DFT results

## C$_{35}$H$_{24}$Cu$_2$N$_2$O$_{14}$ (#2)
r2SCAN+rVV10 results
net magnetic moment μ: 0.0 μB/atom